{"formula": "monoclinic beryllium diphosphide(100)", "sg": "P21/c", "case": "thickness t = 7.9 Å", "xc": "HSE06", "γ_surf [J m-2]": 0.76}
{"formula": "trigonal Cd3Hg3S5Te", "sg": "P3m1", "case": "neutral Cd-site vacancy (VCd) (site 2 of 3), 36-atom supercell, referenced to the pure elements", "xc": "PBEsol", "formation enthalpy [eV]": 3.48}